rev-vdW-DF2 predicts that interstitial F in the subsurface of Si-terminated tetragonal MoSi2(112) (F areal density 1.2 nm⁻², energetically preferred site in the top 2.15 Å of the solid) (remark: a host atom moved far off its site) has a Δr_max (host atoms) of 1.20 Å and an E_strain(host) of 1.68 eV.
r²SCAN-D4//ωB97X-D3(BJ) predicts that gaseous Mo(OH)3⁺ (triplet, cation of: trihydroxomolybdenum) (remark: a ground state's spin is unsure) has an electronic energy of the singlet state with respect to the triplet state of 0.28 eV.
r²SCAN on r²SCAN+rVV10 geometries predicts that a surface Ru atom (bonded to O and 9 Ru, and to Hf of the adsorbate; 1.3 Å below the adsorbate-free surface's top heavy atom) beside intact adsorbed Hf(OMe)4 on Ru(0001)-(2×2) with 0.25 ML of O in hcp sites (adsorbed at an areal density of 0.99/nm²) has a Bader atomic charge q(Ru) in the electronic ground state of 0.03 e and a final-state partial charge on Ru from Bader analysis, including the charge of the core hole of -0.27 e.
HSE06-D3(BJ) on r²SCAN+rVV10 geometries predicts that single-layer HfS2 stacked on polar single-layer Ga2S3 with the α-In2Se3 structure (1×1 on 1×1 supercell, polar layer strained to match, polarization pointing away from HfS2, which sits on the sixfold-coordinated side) (remark: not checked against measurements) has an electrostatic potential jump across the slab, top minus bottom vacuum of -1.608 V.
one-shot HSE06 on r²SCAN+rVV10 orbitals and geometries predicts that an m-Hf0.5Zr0.5O2 (-111) slab in vacuum (P21/c, 6 cation layers) (Hf and Zr in alternate planes, bare, doped with 1 Ti for Hf per 44 Å² cell, dopants in the middle layers) (remark: not checked against measurements) has a dopant formation energy with rutile TiO2 as source and monoclinic HfO2 as sink of 0.405 eV per Ti.
transition-state theory on RPBE//r²SCAN+rVV10 gives the reaction Al(CH3)3(g) + NH2* → NH(Al(CH3)2)* + CH4(g) (exchange with a surface group; the two bonds swap partners) at a surface Ga atom on otherwise bare GaN(10-10) (H adsorbed on a neighbouring N atom, 1.32 nm² slab cell) (remark: not checked against measurements) a common logarithm of the barrier-crossing frequency per free site, in s⁻¹, from the gas at 1 Torr and 700 °C of -3.1, a common logarithm of the barrier-crossing frequency per free site, in s⁻¹, from the gas at 1 Torr and 900 °C of -2.6, a common logarithm of the barrier-crossing frequency per free site, in s⁻¹, from the gas at 1 Torr and 1100 °C of -2.2, a log10[k(700 °C)/s⁻¹], starting from the adsorbed state of 5.8, a log10[k(900 °C)/s⁻¹], starting from the adsorbed state of 7.2 and a log10[k(1100 °C)/s⁻¹], starting from the adsorbed state of 8.2.
r2SCAN predicts that an O atom (bonded to 2 In and 1 Ga; 3.20 Å from the defect) at interstitial H (charge +1; as a hydroxyl; nearest metals Ga at 2.4 Å, Ga at 2.6 Å, In at 2.7 Å, In at 2.8 Å and Ga at 2.9 Å) in InGaZnO4 quenched into the amorphous state at 270 K ps⁻¹ (remark: not checked against measurements; a learned potential made the glass; without the cell's charged background, about 0.2 eV higher per unit of positive charge; with the core hole its sign may differ) has a ΔEB(O 1s, initial state) with respect to the pristine-film O average of 0.02 eV and an O 1s binding energy shift in the initial-state approximation, relative to the same atom without the defect of 0.08 eV.
HSE06-D3(BJ)//r²SCAN+rVV10 predicts that the reaction [C2H3O2]H* + Ru(EtCp)2 → [C2H3O2]Ru(EtCp)* + EtCpH (Ru(EtCp)2 = bis(ethylcyclopentadienyl)ruthenium) at a full inhibitor layer of acetic acid (bound by AcOH + OH* → C2H3O2* + H2O; 3.9 per nm²) on a-Ta2O5 (4.7 OH/nm²) (1.27 nm² of surface per supercell) (remark: not checked against measurements; one patch of a glass that a learned potential made; the reference layer relaxed to a lower form; the slab has a lower form) has a transition-state energy referenced to the reactants at infinite separation of 0.84 eV, an activation barrier from the adsorbed state of 1.75 eV, an adsorbed-product state energy with respect to the isolated reactants of 0.37 eV and an energy of the separated products relative to the separated reactants of 1.07 eV.
optB88-vdW//rev-vdW-DF2 predicts that the reaction CH3N(CH2)CHCHN(CH2)CH3* → CH3N(CH2)CHCN(CH2)CH3* + H* on Ni-terminated δ-Ni2Si(100) (axes b < a < c) (remark: not checked against measurements) has an energy change of the surface reaction, each species adsorbed on its own of 1.01 eV.
r²SCAN on HSE06 geometries gives N on the O site adjacent to Ge on the Si site (NO–GeSi) in alpha-quartz SiO2 (charge +1, spin 1, about C1 symmetry, nucleus: O with 2 Si at 1.58 to 1.63 Å, 2.65 Å from the atom with the most spin) a quadrupolar coupling constant χ of oxygen-17 of -4.64 MHz and a Voronoi spin population of the atom of 0.038 electrons.
RPBE//r²SCAN+rVV10 predicts that the reaction Al(NH3)* + 3 F* → Al vacancy + AlF3(NH3)(g) at a top Al atom (originally bonded to 5 F) on (11-20) surface of α-AlF3 (periodic surface cell, 1.39 nm² in area) (remark: not checked against measurements) has an E_des of the etch product of 2.30 eV.
ωB97X-D3(BJ) predicts that the gas-phase reaction MoCl5 + Si(NH2)4 → Mo(NH2)Cl4 + SiCl(NH2)3 (second reactant: a molecular model of an amino group; surface modeled: silicon nitride) has a newly formed Mo–N bond distance in product 1 of 1.86 Å, a Mayer bond order (MBO) of the newly formed Mo–N bond in the first product of 1.41, a charge on Mo in the first product from Hirshfeld population analysis of 0.70 e, a d(Si–Cl) of the new bond in the second product of 2.07 Å, a Mayer bond index for the Si-Cl bond formed in the second product of 1.10 and a Hirshfeld atomic charge of Si in the second reaction product of 0.44 e.